At the r2SCAN level, Cm2S3 in Pnma shows a nearest neighbours (Cm–S) of 2.80 Å.

According to r²SCAN+rVV10, Cs2Th2SnTe6 in C2/m, No. 12 has a nearest neighbours (Th–Te) of 3.13 Å, a nearest neighbours (Sn–Te) of 3.20 Å and a nearest neighbours (Cs–Te) of 3.81 Å.

According to r2SCAN, CsNaAc2O4 in Cmcm, No. 63 has a nearest neighbours (Na–O) of 2.21 Å, a nearest neighbours (Ac–O) of 2.46 Å and a nearest neighbours (Cs–O) of 3.14 Å.

At the r²SCAN+U level, La3UO7 in Cmcm, No. 63 shows a nearest neighbours (U–O) of 2.12 Å and a nearest neighbours (La–O) of 2.35 Å.

At the r2SCAN level, MnRhZn2 in Fm-3m, No. 225 shows a nearest neighbours (Mn–Zn) of 2.61 Å and a nearest neighbours (Rh–Zn) of 2.61 Å.

At the r²SCAN+rVV10 level, CsAuThSe3 in Cmcm, No. 63 shows a nearest neighbours (Au–Se) of 2.59 Å, a nearest neighbours (Th–Se) of 2.91 Å and a nearest neighbours (Cs–Se) of 3.58 Å.

At the r2SCAN level, Ru4Al3Si in P4/mmm, No. 123 shows a nearest neighbours (Ru–Si) of 2.51 Å and a nearest neighbours (Ru–Al) of 2.56 Å.

At the r2SCAN level, Zr2PtAuAl2 in P-6m2 shows a nearest neighbours (Au–Al) of 2.56 Å, a nearest neighbours (Pt–Al) of 2.56 Å and a nearest neighbours (Zr–Al) of 2.98 Å.

According to r2SCAN, TaMn4Zn in F-43m, No. 216 has a nearest neighbours (Mn–Mn) of 2.39 Å, a nearest neighbours (Mn–Zn) of 2.83 Å and a nearest neighbours (Ta–Mn) of 2.84 Å.

According to r²SCAN+rVV10, C12H11BrN2O2 in P-1 has a nearest neighbours (H–N) of 1.02 Å, a nearest neighbours (C–H) of 1.08 Å, a nearest neighbours (C–N) of 1.16 Å, a nearest neighbours (C–O) of 1.23 Å, a nearest neighbours (C–C) of 1.38 Å and a nearest neighbours (C–Br) of 1.90 Å.

At the r²SCAN+rVV10 level, Na4La2Br9 in P-3c1, No. 165 shows a nearest neighbours (Na–Br) of 2.91 Å and a nearest neighbours (La–Br) of 2.96 Å.

At the r2SCAN level, IrPTe in Pca21, No. 29 shows a nearest neighbours (Ir–P) of 2.39 Å and a nearest neighbours (P–Te) of 2.52 Å.

According to r2SCAN, Zr2PtGa2 in C2/m, No. 12 has a nearest neighbours (Pt–Ga) of 2.49 Å and a nearest neighbours (Zr–Ga) of 2.82 Å.

According to r2SCAN, LaScSi in P4/nmm has a nearest neighbours (Sc–Si) of 2.85 Å and a nearest neighbours (La–Si) of 3.27 Å.

At the r2SCAN level, SrMnFeC2 in I-4m2, No. 119 shows a nearest neighbours (Fe–C) of 1.96 Å, a nearest neighbours (Mn–C) of 1.96 Å and a nearest neighbours (Sr–C) of 3.14 Å.

According to r²SCAN+U+rVV10, MnAu2Cl8 in C2/c, No. 15 has a nearest neighbours (Au–Cl) of 2.28 Å and a nearest neighbours (Mn–Cl) of 2.53 Å.